Simulation summary

Task: estimate the DFT-r2SCAN result for the (112) surface of NiTi2 (space group I4/mmm, no. 139) (without spin polarization).
Answer: specific surface energy 2.25 J/m2

Q: What does DFT-HSE06 give for C (space group Fd-3m)?
A: The calculated E_g is 5.30 eV.
Experimentally, it has a band gap of 5.4 eV (diamond, 300 K).

Task: estimate the DFT-r2SCAN result for Nb2Ta3B6 (space group Cmmm, no. 65).
Answer: heat of formation -0.85 eV per atom

Q: What does DFT-HSE06 give for Ca4N2BrF (space group R-3m, no. 166)?
A: The calculated minimum direct energy gap is 3.23 eV.

Task: estimate the r²SCAN+DMFT at 600 K with a fixed double counting result for FeCo5Ga6 (space group Immm).
Answer: magnetic-ion PDOS normalized to the total DOS at the poorer DMFT gap edge (0 when the gap is absent or determined by a wide band) 0.00 % and average long-lived magnetic moment of the Fe atoms from DMFT 0.29 μ_B

Task: estimate the DFT-r2SCAN result for NiCeSb (space group F-43m, no. 216).
Answer: shear modulus 45 GPa and Young's modulus E 114 GPa

Q: What does DFT-r2SCAN give for Ca2SCl2 (space group P-3m1, no. 164)?
A: The compression modulus is 19 GPa.

Q: What does DFT-r2SCAN give for pyrite-type ZnSe2?
A: The compression modulus is 66 GPa.

Task: estimate the r²SCAN+U result for VBa3O5 (space group I4/mcm, no. 140).
Answer: volumetric mass density 5.74 g/cm^3 and energy relative to the most stable decomposition products -7 meV atom⁻¹

Task: estimate the r²SCAN+rVV10 result for RuSi4P4 (space group P1).
Answer: magnetization M 0.00 μB per atom

Task: estimate the DFT-r2SCAN result for Zn3Co (space group P6_3/mmc, no. 194).
Answer: compression modulus 118 GPa

Q: What does DFT-r2SCAN give for Ca2Au17 (space group R-3m)?
A: The volumetric mass density is 15.29 g/cm^3, the energy relative to the most stable decomposition products is 22 meV atom⁻¹, the cohesion energy is 3.55 eV per atom and the DOS at the Fermi level is 0.23 per eV per atom.

Task: estimate the DFT-HSE06 result for ordered GaAl2O5 (space group Pnnm, no. 58).
Answer: calculated E_g 5.66 eV

Q: What does r²SCAN+DMFT at 600 K with a fixed double counting, paramagnetic give for Fe13Si2 (space group P-1, no. 2)?
A: The DMFT bandgap E_g in the PM phase is 0.0 eV, the largest DMFT instantaneous local moment m_inst along the spin quantisation axis is 2.46 μ_B and the maximum persistent local moment μ_loc (one Cartesian component, paramagnetic DMFT) is 2.07 μ_B.

Task: estimate the DFT-r2SCAN result for PdK2As2 (space group Cmcm, no. 63).
Answer: heat of formation -0.63 eV per atom

Task: estimate the DFT-r2SCAN result for the (321) surface of BeFe2 (space group I4/mcm, no. 140).
Answer: specific surface energy 2.68 J/m2